DFT results

BaMg₂Zn₂ (I4/mmm, No. 139) by MS2 (remark: doubtful: it includes the strain energy of another functional's geometry) => ΔHf -0.10 eV per atom
Hf₂PtSSe₅ (P3m1, No. 156) by DD-r2SCANH => computed minimum direct band gap 1.780 eV
MgBe₅S₂Te₄ (P3m1, No. 156), -3% strain applied along the [0001] axis by HSE06 => mean lateral strain ε_lat 0.663 %
Ni8Al3B (P422) by MACE-MPA-0 (machine-learned potential) => volume 11.5 Å^3/atom